Formula; Space group; Case; Method; Remark; Result; experiment
α-Zr; P6_3/mmc; (10-10)-oriented surface, 11.0 Å thick; DFT-LDA; -; surface energy 1.9 J/m2; Zr (α (hcp), P63/mmc): mean surface energy = 1.9 J/m²
CsCl-type LaZn; Pm-3m; (110)-oriented surface, 13.3 Å thick; GGA-PBE; -; "mean distance to the nearest neighbour 3.176 Å; distance between the film's outermost nuclei 10.54 Å; shortest distance between two atoms 3.149 Å"; -
Bi2Sb2SeTe5; Cm; -; GGA-PBEsol; without LO-TO splitting; top optical phonon 161 cm-1; -
InSe; -; Pb at the In position in a sheet, 1 out of 18; DFT-LDA; -; work function 5.1 eV; -
InAl4P3As2; Cm; (010) surface, 6.0 Å film; GGA-PBE; -; "mean distance to the nearest neighbour 2.401 Å; distance between the film's outermost nuclei 4.796 Å; shortest distance between two atoms 2.339 Å"; -
ThCd3; P6_3/mmc; -; PET-MAD-S 1.6 (machine-learned potential); -; energy of formation -0.2 eV/atom; -
ordered AlSe0.5S0.5; Pmn2_1; (100)-oriented surface, 11.2 Å thick; GGA-PBE; -; calculated smallest direct gap 1.225 eV; -
AlN; -; (10-10)-oriented surface, 8.1 Å thick; GGA-PBEsol; doubtful: it includes the strain energy of another functional's geometry; surface energy 2.3 J/m2; -
In2GaAs2Sb; P3m1; (11-20)-oriented surface, 4.3 Å thick; GGA-PBEsol; -; "mean distance to the nearest neighbour 2.544 Å; distance between the film's outermost nuclei 3.163 Å; shortest distance between two atoms 2.406 Å"; -
Ni; -; (111)-oriented surface, 5.9 Å thick; DFT-LDA; -; net moment 0.6 μB/atom; -
Ga4Al3Sb7; R3m; -; WC; -; "calculated widest gap near the Fermi level 0.341 eV; calculated gap between filled and empty levels 0.341 eV"; -
TaSiC2; R3m; (11-20)-oriented surface, 4.8 Å thick; r2SCAN meta-GGA; -; work function 4.4 eV; -
ordered Hf0.5Ti0.5C; R-3m; Ag at the Ti position, 1 out of 7; LAK; -; density of states within about 0.4 eV of the Fermi level 0.180 states/eV per atom; -
hcp Ru; P63/mmc; (0001) surface, 6.4 Å film; GGA-PBEsol; -; surface energy 2.9 J/m2; -
Hf2TiCo3Ge2Si; Pm; -; GGA-PBE; doubtful: it includes the strain energy of another functional's geometry; energy of formation -0.6 eV/atom; -
NiAs2; -; film, in (111) orientation,, around 10 Å in thickness; GGA-PBEsol; -; work function 4.8 eV; -
Ru2Sb2TeS; P2_1; -; PET-MAD-S 1.6 (machine-learned potential); -; volume 21 Å³/atom; -
AlBN2; P3m1; (11-20)-oriented surface, 7.1 Å thick; TPSS; -; electron affinity 2.2 eV; -
Na6ZnSe4; P63mc; -; r2SCAN meta-GGA; -; volume 24 Å³/atom; -
ordered BiBr0.5I2.5; Cm; -; PBE+D3(BJ); -; energy of formation -0.8 eV/atom; -
ordered Sb2S1.5Se1.5; Pm; -; PET-MAD-S 1.6+D3(BJ) (machine-learned potential); -; volume 26 Å³/atom; -
InGaBiI; P6_3mc; (10-10)-oriented surface, 8.8 Å thick; PBE+D3; -; work function 4.5 eV; -
ordered InP0.5As0.5; P-4m2; neutral As vacancy, supercell size: 32 atoms; revPBE+D3(BJ); -; calculated gap between filled and empty levels 0.000 eV; -
InGaNAs; P3m1; -; GGA-PBEsol; without LO-TO splitting; top optical phonon 539 cm-1; -
TiSnS4; P2/m; neutral Sn vacancy, 24-atom cell; GGA-PBE; doubtful: the cell, or its vacuum, may be too small for this result; density of states within about 0.4 eV of the Fermi level 0.191 states/eV per atom; -
Sn4S2TeSe; -; sheet; DFT-LDA; -; calculated band gap 0.6 eV; -
Au; Fm-3m; neutral B interstitial, 27-atom cell, from the pure elements; MACE-MPA-0 (machine-learned potential); -; defect formation energy 1.7 eV; -
Zn3InSe3S; P4/mmm; -; DFT-LDA; doubtful: the cell and its end members may not have kept one structure; energy of mixing from In4Se3S and Zn4Se3S in the Pm-3m structure -6.868 meV/atom; -
NbSSe; P-6m2; neutral Nb vacancy (site 1 of 3), supercell size: 36 atoms; PBE+D3(BJ); -; "mean outward shift of the defect site's first shell of neighbours -0.099 Å; largest shift of a host atom 0.099 Å"; -
PdPb2; I4/mcm; (101) surface, 4.5 Å film; DFT-LDA; -; work function 4.2 eV; -
ordered AlP0.5Sb0.5; R3m; (11-20)-oriented surface, 8.3 Å thick; GGA-PBE; -; electron affinity 4.2 eV; -
TiSnS3Se; P3m1; neutral S interstitial, supercell size: 24 atoms; DFT-LDA; doubtful; "net spin moment of the cell 0.000 μB; largest spin moment on one atom 0.000 μB"; -